Calculated properties

DFT-r2SCAN predicts that Ni$_3$Lu$_2$B$_6$ [Cmmm] has a L* value of 78, an a* value of 4, a b* coordinate in CIELAB colour space of 5 and a chroma (C*$_{ab}$) of 6.
r2SCAN+rVV10 gives Ba$_3$N$_2$ [P-3m1] a L* value of 53, an a* value of 3, a b* coordinate in CIELAB colour space of -5 and a chroma (C*$_{ab}$) of 6.
DFT-r2SCAN gives Zr4NiGa [I422] a L* value of 79, an a* value of 0.00, a b* coordinate in CIELAB colour space of 0.00 and a chroma (C*$_{ab}$) of 1.
r2SCAN+rVV10 predicts that Y$_8$Sb$_3$PTe$_4$ [R-3m] has a L* value of 61, an a* value of -4, a b* coordinate in CIELAB colour space of -4 and a chroma (C*$_{ab}$) of 5.
DFT-r2SCAN gives InAu$_2$Tb$_2$ [P4/mbm] a L* value of 75, an a* value of 10, a b* coordinate in CIELAB colour space of 1 and a chroma (C*$_{ab}$) of 10.
DFT-r2SCAN gives V$_2$NbC [Cmcm] a L* value of 78, an a* value of 1, a b* coordinate in CIELAB colour space of 0.00 and a chroma (C*$_{ab}$) of 1.
DFT-r2SCAN gives ZnAuCu$_2$Y$_4$ [R-3m] a L* value of 70, an a* value of 2, a b* coordinate in CIELAB colour space of 7 and a chroma (C*$_{ab}$) of 7.
DFT-r2SCAN gives ordered Ti$_2$In$_{0.5}$Ga$_{0.5}$N [P-6m2] a L* value of 79, an a* value of -2, a b* coordinate in CIELAB colour space of 4 and a chroma (C*$_{ab}$) of 4.
DFT-r2SCAN predicts that Ir$_3$Ru$_2$ [P2$_1$/m] has a L* value of 86, an a* value of -2, a b* coordinate in CIELAB colour space of -4 and a chroma (C*$_{ab}$) of 4.
DFT-r2SCAN gives SnIn$_2$Ba [P2$_1$/m] a L* value of 79, an a* value of 1, a b* coordinate in CIELAB colour space of -1 and a chroma (C*$_{ab}$) of 1.
DFT-r2SCAN gives HfNbPd [P4/nmm] a L* value of 78, an a* value of 1, a b* coordinate in CIELAB colour space of 3 and a chroma (C*$_{ab}$) of 3.
DFT-r2SCAN gives LaCuSi3 [I4mm] a L* value of 83, an a* value of 0.00, a b* coordinate in CIELAB colour space of 2 and a chroma (C*$_{ab}$) of 2.
DFT-r2SCAN predicts that InZn$_3$Sr$_4$ [Pmm2] has a L* value of 75, an a* value of 4, a b* coordinate in CIELAB colour space of -2 and a chroma (C*$_{ab}$) of 5.
DFT-r2SCAN gives PdMnHf$_4$ [P4/mmm] a L* value of 79, an a* value of -1, a b* coordinate in CIELAB colour space of 7 and a chroma (C*$_{ab}$) of 7.
DFT-r2SCAN predicts that CaAu8Ga4 [I4/mmm] has a L* value of 88, an a* value of 0.00, a b* coordinate in CIELAB colour space of 3 and a chroma (C*$_{ab}$) of 3.
DFT-r2SCAN gives Zr3TaRu4 [Pmmm] a L* value of 77, an a* value of 0.00, a b* coordinate in CIELAB colour space of 0.00 and a chroma (C*$_{ab}$) of 1.